DFT results

The mean line of the regular As atoms inside the In0.5Ga0.5As in a stack of Al2O3 on (110) In0.5Ga0.5As was studied in PBEsol ΔSCF on HSE06 geometries (remark: one small model of the interface; the alloy is an ordered stand-in), where its As 3d core-electron binding energy shift (ΔCEBE) from gas-phase AsH3 (vacuum-level reference) to the solid (In0.5Ga0.5As VBM reference) equals -8.05 eV.